## Zr5Ge3B (P63/mcm)
PBEsol, quasi-harmonic to first order results
thermal expansion along a at 300 K by PBEsol: 6.5 10⁻⁶/K
thermal expansion along b at 300 K by PBEsol: 6.5 10⁻⁶/K
thermal expansion along c at 300 K by PBEsol: 9.5 10⁻⁶/K